DFT results

Compound, Space group, Case, Method, Result, measured
NiTe2, Pnnm, -, r2SCAN meta-GGA, weighted surface energy γ̄ (Wulff shape) 0.17 J/m2; surface area fraction of the dominant form on the equilibrium crystal shape 41 %; flatness of the equilibrium crystal shape 1.14; elongation of the equilibrium crystal habit 2.39; sphericity of the equilibrium crystal shape 0.76; formation energy at a particle size of 5 nm -0.119 eV/atom, -
(110) H3 Li1 O6 Sn2 surface, Cm, -, r2SCAN+rVV10, surface energy 1.12 J/m2, -
FeB-type YPt, -, -, r2SCAN meta-GGA, V/N 22.1 A^3/atom, -
Cu1 O4 Pt3, Pmmm, -, r2SCAN meta-GGA, B0 191 GPa, -
ilmenite-type ZnTiO3, R-3, -, PBE0, formation energy -2.55 eV/atom, formation enthalpy = -309.1 kcal/mol (298 K)
Cd1 Nb1 P2 S2 Ta2, Pmn21, -, r2SCAN meta-GGA, weighted surface energy γ̄ (Wulff shape) 0.60 J/m2; surface area fraction of the dominant form on the equilibrium crystal shape 72 %; flatness of the equilibrium crystal shape 5.2; elongation of the equilibrium crystal habit 1.03; sphericity of the equilibrium crystal shape 0.61; formation energy at a particle size of 5 nm -0.858 eV/atom, -
Co2InSe2, I4/mmm, -, r2SCAN+rVV10, formation energy -0.18 eV/atom, -
zinc orthotellurate, R-3, -, r2SCAN meta-GGA, density 6.22 g cm⁻³; formation energy ΔEcp relative to the most competing phases 30 meV/atom; cohesive energy per atom 3.82 eV/atom, -
Al1 Cd1 Ga1 Se4, I-4, -, r2SCAN+rVV10, B0 41 GPa, -
Lu1 Ni1 Si2, Cmcm, -, r2SCAN meta-GGA, net magnetization 0.00 μ_B/atom, -
(100) tantalum(V) nitride surface, Cmcm, -, r2SCAN meta-GGA, surface energy 1.44 J/m2, -
KSn2Sb2, R-3m, -, r2SCAN meta-GGA, V/N 34.0 A^3/atom, -
Rb1 Sb1, P212121, -, r2SCAN+rVV10, net magnetization 0.00 μ_B/atom, -
Li2Sc2ThZr4N8, P-3m1, (0001) surface, r2SCAN meta-GGA, surface energy 0.55 J/m2, -
Mg2ZnTe3, Imm2, -, r2SCAN+rVV10, density 4.35 g cm⁻³; formation energy ΔEcp relative to the most competing phases 15 meV/atom; cohesive energy per atom 2.97 eV/atom, -
LiBeGa4As5, I-4, -, r2SCAN meta-GGA, density 4.98 g cm⁻³; formation energy ΔEcp relative to the most competing phases 37 meV/atom; cohesive energy per atom 3.28 eV/atom, -